Computed values

Compound, Space group, System, Method, Remark, Formation enthalpy [eV atom⁻¹], experiment
NbMnSe5, No. 11, -, hybrid DFT (HSE06), not the ground state; doubtful: it includes the strain energy of another functional's geometry, -0.69, -
Sc3CrN, No. 221, -, hybrid DFT (HSE06), not the ground state, -0.82, -
PdNi2, P-3m1, -, MACE-MPA-0 (machine-learned potential), -, 0.08, -
Zr3HfSb2As2, No. 187, -, DFT (PBEsol), -, -1.00, -
Fe4O5, No. 63, -, vdW-DF-cx, not the ground state; doubtful: it includes the strain energy of another functional's geometry, -1.29, -
CoPd4Al5, No. 123, -, MS-B86bl, doubtful: it includes the strain energy of another functional's geometry, -0.89, -
TiCu2Al4, No. 166, -, DFT (PBEsol), -, -0.28, -
ZrMo2Se8, No. 164, -, OFR2, doubtful: it includes the strain energy of another functional's geometry, -0.33, -
Ba2CoKN, No. 123, -, BEEF-vdW, -, 0.18, -
LaY3Zn3Ga, No. 160, "R3m ordered phase, 25% dissimilar pairs", DFT (r2SCAN), -, -0.45, -
CaMn2O3, Cmmm, -, r²SCAN+rVV10, doubtful: it includes the strain energy of another functional's geometry, -2.25, -
B1 NbC, -, -, PET-MAD-S 1.6 (machine-learned potential), -, -0.68, "formation enthalpy = -33.7 kcal/mol (B1, 298 K)"